Simulation summary

PET-OMat-S (machine-learned potential) predicts that AlAsCdSe in R3m has a volume of 26.2 Å³/atom.
r2SCAN+D3(BJ)-ATM gives ScZn2Zr in Cmcm a volume of 18.1 Å³/atom.
DFT (r2SCAN) predicts that GeNiPt in P4/nmm has a volume of 13.6 Å³/atom.
DFT-PBEsol predicts that ordered SrPb2Te1.5Se1.5 in C2/m has a volume of 31.6 Å³/atom.
PET-MAD-S 1.6 (machine-learned potential) predicts that AgSn5Sb4 in I4/mmm has a volume of 27.8 Å³/atom.
MACE-MPA-0 (machine-learned potential) predicts that GaRh6Sc5 in Immm has a volume of 16.2 Å³/atom.
SevenNet-0 (machine-learned potential) gives CoCr2Rh4V in I4/mmm a volume of 13.3 Å³/atom.
PET-OMAD-S+D3(BJ) (machine-learned potential) gives ordered LiBiSe0.5S0.5 in Pm a volume of 22.8 Å³/atom.
vdW-DF-C09 gives BiClSe in Pnma a volume of 26.9 Å³/atom.
DFT-PBEsol predicts that Hf3TiPd2 in P4mm has a volume of 18.0 Å³/atom.
DFT (r2SCAN) predicts that Ni3CdO7 in R-3 has a volume of 11.3 Å³/atom.
DFT-PBEsol gives Ba2GePt4Sb3 in P-4m2 a volume of 22.8 Å³/atom.